Calculated properties

1. Ge₂HfCl₇F (space group Cm): r2SCAN+rVV10 average first-shell bond length around the Hf site 1.912 Å